## tetragonal CdPb4Se5 [I4/mmm]
DFT-HSE06 results
formation enthalpy: -0.59 eV per atom

## monoclinic Pt2CuAl [P2/m]
DFT-r2SCAN results
formation enthalpy: -0.53 eV per atom

## monoclinic Al2B4NAs5 [Cm]
DFT-HSE06 results
remark: doubtful: it includes the strain energy of another functional's geometry
formation enthalpy: -0.10 eV per atom

## monoclinic In3GaPSb3 [Pm]
DFT-r2SCAN results
formation enthalpy: -0.24 eV per atom